Within r2SCAN, monoclinic CeTi2O6 (space group C2/c, #15) is found to have a phonon free energy Fph(50 K) of 66 meV per atom, a phonon free energy Fph(100 K) of 65 meV per atom, a phonon free energy Fph(200 K) of 56 meV per atom, a phonon free energy Fph(298 K) of 40 meV per atom, a phonon free energy Fph(600 K) of -44 meV per atom and a phonon free energy Fph(1000 K) of -212 meV per atom.
rhombohedral BaSrBiSbO6 (space group R3, #146) was studied in r2SCAN (remark: signs depend on the cell's orientation), where its second harmonic generation (SHG) coefficient d33 equals 2.11 pm/V, its second harmonic generation (SHG) coefficient d31 equals 1.67 pm/V, its second harmonic generation (SHG) coefficient d22 equals 1.14 pm/V and its second harmonic generation (SHG) coefficient d11 equals 0.25 pm/V.
Within r2SCAN, Ca8PtN4 (space group F-43m) is found to have a Ca phonon band center of 197 cm^-1, a Pt phonon band center of 62 cm^-1 and a N phonon band center of 345 cm^-1.
scheelite-type YVO4 (space group I41/a) (at 300 K) was studied in r2SCAN, where its frequency below which phonons contribute 50% of κL equals 88 cm^-1 and its frequency below which phonons contribute 90% of κL equals 239 cm^-1.